First-principles data

We ran PBE on the wurtzite AsIn (10-10) surface (space group P6_3mc) (11.3 Å film) and found that its ionization energy is 4.88 eV. Experiment gives AsIn (F-43m) an ionisation energy of 5.3 eV (photoemission threshold). We ran HSE06@PBE on the ordered ZnS0.75Se0.25 (11-20) surface (space group P3m1) (7.6 Å film) and found that its ionization energy is 6.76 eV. When the Hg3S2Te (11-20) surface (space group P3m1) (4.4 Å film) is calculated with PBE, the ionization energy is 5.42 eV. When the wurtzite AlP (10-10) surface (space group P6_3mc) (6.6 Å film) is calculated with HSE06@PBE, the ionization energy is 6.22 eV. When the ordered SnS0.5Se0.5 (11-20) surface (space group R-3m) (4.1 Å film) is calculated with HSE06, the ionization energy is 5.23 eV. When the BrC2Y3 (11-20) surface (space group P-3m1) (7.2 Å film) is calculated with HSE06, the ionization energy is 2.84 eV. When the rock-salt AgCl (001) surface (space group Fm-3m) (5.4 Å film) is calculated with LDA, the ionization energy is 5.97 eV. In experiments on AgCl (Fm-3m), the ionisation energy is 6 eV (photoemission threshold). When the InN4Sc2Y (010) surface (space group C2/m) (6.6 Å film) is calculated with PBEsol, the ionization energy is 3.96 eV. We ran PBEsol on the CuMgO2 (100) surface (space group Pmn2_1) (6.6 Å film) and found that its ionization energy is 5.68 eV. When a sheet of MoS2 is calculated with optB86b-vdW, the ionization energy is 6.11 eV. When the (010) surface of Al3NPSb (space group Cm) (3.6 Å film) is calculated with PBEsol, the ionization energy is 5.59 eV. We ran PBE+D3(BJ) on the (11-20) surface of InGaAlAs3 (space group P3m1) (8.3 Å film) and found that its ionization energy is 5.09 eV. When the (010) surface of Ga3AlPAs3 (space group Cm) (7.9 Å film) is calculated with HSE06@PBE, the ionization energy is 5.55 eV. When the Ge3Si2Sn (100) surface (space group I-4m2) (6.1 Å film, hydrogen-capped) is calculated with r²SCAN, the ionization energy is 4.59 eV. We ran HSE06@PBE on a two-dimensional (2D) nanosheet of O2Sn (space group P-3m1) (1 layer) and found that its ionization energy is 9.70 eV. Measurements on O2Sn (P42/mnm) find an ionisation energy of 8.6 eV. When the ordered Sb2Se1.5Te1.5 (010) surface (space group C2/m) (4.1 Å film) is calculated with PBE, the ionization energy is 5.06 eV.